Computed values

Zn4ScCa (space group Pmmm, No. 47)
functional: PET-OMat-S (machine-learned potential)
minimum optical phonon frequency ω_min at the Γ point (imaginary modes negative): 84.02 cm-1

Ag3Pd5 (space group Cmmm, No. 65)
functional: EAM (force field)
minimum optical phonon frequency ω_min at the Γ point (imaginary modes negative): 79.28 cm-1

Au4W (space group R-3m, No. 166)
functional: DFT-PBEsol
minimum optical phonon frequency ω_min at the Γ point (imaginary modes negative): 31.78 cm-1

AlBN2 (space group Pmn21, No. 31), (001)-plane biaxial strain: -1.5%
functional: DFT-PBEsol
minimum optical phonon frequency ω_min at the Γ point (imaginary modes negative): 269.6 cm-1
lattice thermal conductivity at 300 K, averaged over x, y and z: 101.7 W m-1 K-1
Tr(κL)/3 at 300 K with zero isotopic mass variance: 104.3 W m-1 K-1

Zr3S2Se4 (space group R3, No. 146)
functional: r2SCAN+D3(BJ)
minimum optical phonon frequency ω_min at the Γ point (imaginary modes negative): 65.61 cm-1

Cu2AgPSe4 (space group I-42m, No. 121)
functional: DFT-r2SCAN
minimum optical phonon frequency ω_min at the Γ point (imaginary modes negative): 20.70 cm-1
lattice thermal conductivity at 300 K, averaged over x, y and z: 0.890 W m-1 K-1
in-plane (⊥ c) lattice thermal conductivity at 300 K: 0.947 W m-1 K-1
c-axis phonon thermal conductivity κph at T = 300 K: 0.777 W m-1 K-1
Tr(κL)/3 at 300 K with zero isotopic mass variance: 0.891 W m-1 K-1

Ti3La4O12 (space group R-3, No. 148), (11-20)-plane biaxial strain: -1.2%
functional: DFT-PBEsol
minimum optical phonon frequency ω_min at the Γ point (imaginary modes negative): 87.10 cm-1
direction-averaged optical dielectric constant: 6.127
long-wavelength refractive index n∞ averaged over polarisation directions: 2.475

Lu2OSeF2 (space group R-3m)
functional: DFT-PBEsol
minimum optical phonon frequency ω_min at the Γ point (imaginary modes negative): 53.80 cm-1
direction-averaged optical dielectric constant: 5.114
long-wavelength refractive index n∞ averaged over polarisation directions: 2.261
double refraction (ne − no): -0.092

GaZn2YMg (space group I-4m2, No. 119)
functional: DFT-r2SCAN
minimum optical phonon frequency ω_min at the Γ point (imaginary modes negative): 99.10 cm-1

CaIn2O4 (space group Fd-3m), -3.6% biaxial strain in the (001) plane, other dimensions held
functional: SevenNet-0 (machine-learned potential)
minimum optical phonon frequency ω_min at the Γ point (imaginary modes negative): 70.62 cm-1

Ir2HfB2 (space group I4/mmm, No. 139)
functional: DFT-HSE06
minimum optical phonon frequency ω_min at the Γ point (imaginary modes negative): 110.9 cm-1

V2B3 (space group Cmcm), -2% biaxial strain in the (001) plane
functional: DFT-r2SCAN
minimum optical phonon frequency ω_min at the Γ point (imaginary modes negative): 205.3 cm-1

BiNi6Sb (space group Cmmm, No. 65)
functional: DFT-PBEsol
minimum optical phonon frequency ω_min at the Γ point (imaginary modes negative): 66.25 cm-1

ordered Ga0.75Al0.25As0.25Sb0.75 (space group P3m1, No. 156)
functional: DFT-r2SCAN
minimum optical phonon frequency ω_min at the Γ point (imaginary modes negative): 40.45 cm-1

Na2Mg2PSb (space group P4mm)
functional: BLYP
minimum optical phonon frequency ω_min at the Γ point (imaginary modes negative): 44.23 cm-1

MgNaSbO4 (space group I-4, No. 82), pressurized to 20 GPa
functional: PET-OMat-S (machine-learned potential)
minimum optical phonon frequency ω_min at the Γ point (imaginary modes negative): 160.0 cm-1

BiInVF6 (space group P3, No. 143)
functional: DFT-r2SCAN
minimum optical phonon frequency ω_min at the Γ point (imaginary modes negative): 72.97 cm-1

Zn2BeSTe2 (space group P63mc, No. 186), (11-20)-plane biaxial strain: +1.5%
functional: DFT-PBEsol
minimum optical phonon frequency ω_min at the Γ point (imaginary modes negative): 29.21 cm-1

Pd7Ir (space group Fm-3m, No. 225)
functional: DFT-PBEsol
minimum optical phonon frequency ω_min at the Γ point (imaginary modes negative): 105.9 cm-1
dimensionless electron–phonon coupling λel-ph: 0.335
300 K electron mean free path: 4.922 nm

CsSnH (space group Ama2), +2.25% shear strain between [010] and [100]
functional: DFT-r2SCAN
minimum optical phonon frequency ω_min at the Γ point (imaginary modes negative): 38.46 cm-1

ordered Mg0.75Zn0.25Te (space group P-43m, No. 215), (111)-plane biaxial strain: +3%
functional: DFT-PBEsol
minimum optical phonon frequency ω_min at the Γ point (imaginary modes negative): 54.38 cm-1
direction-averaged optical dielectric constant: 6.398
long-wavelength refractive index n∞ averaged over polarisation directions: 2.529
double refraction (ne − no): -0.019

LaH2Br (space group R-3m, No. 166), pressurized to 6 GPa
functional: r2SCAN+D3(BJ)
minimum optical phonon frequency ω_min at the Γ point (imaginary modes negative): 52.74 cm-1

MgPd5 (space group Cmmm), -1.2% biaxial strain in the (001) plane
functional: DFT-HSE06
minimum optical phonon frequency ω_min at the Γ point (imaginary modes negative): 110.3 cm-1

tetradymite (Bi2Te2S) (space group R-3m, No. 166), strained +1.2% in shear between [11-20] and [0001]
functional: r2SCAN+rVV10
minimum optical phonon frequency ω_min at the Γ point (imaginary modes negative): 35.77 cm-1

Al2Sr2O5 (space group C2/m, No. 12)
functional: DFT-PBEsol
minimum optical phonon frequency ω_min at the Γ point (imaginary modes negative): 106.4 cm-1
direction-averaged optical dielectric constant: 3.515
lattice thermal conductivity at 300 K, averaged over x, y and z: 4.961 W m-1 K-1
Tr(κL)/3 at 300 K with zero isotopic mass variance: 4.969 W m-1 K-1
long-wavelength refractive index n∞ averaged over polarisation directions: 1.875

ScBiO2I2 (space group P4mm), on the lattice of YBiO2I2
functional: rVV10
minimum optical phonon frequency ω_min at the Γ point (imaginary modes negative): -32.65 cm-1

Al3PtTi2 (space group Cmmm, No. 65)
functional: DFT-PBEsol
minimum optical phonon frequency ω_min at the Γ point (imaginary modes negative): 112.8 cm-1

InPdAu2Sb (space group P3m1, No. 156)
functional: DFT-HSE06
minimum optical phonon frequency ω_min at the Γ point (imaginary modes negative): 69.26 cm-1

LaNiBi (space group F-43m)
functional: DFT (LDA)
minimum optical phonon frequency ω_min at the Γ point (imaginary modes negative): 122.3 cm-1

KO2Cl (space group C2/c, No. 15)
functional: DFT-r2SCAN
minimum optical phonon frequency ω_min at the Γ point (imaginary modes negative): 28.66 cm-1
direction-averaged optical dielectric constant: 2.306
long-wavelength refractive index n∞ averaged over polarisation directions: 1.519

Ag2CuSr3As3 (space group R32, No. 155), (10-10)-plane biaxial strain: -3%
functional: PET-OMAD-S (machine-learned potential)
minimum optical phonon frequency ω_min at the Γ point (imaginary modes negative): 60.16 cm-1

NbV2Zr3N6 (space group P3m1, No. 156)
functional: MACE-MPA-0 (machine-learned potential)
minimum optical phonon frequency ω_min at the Γ point (imaginary modes negative): 77.67 cm-1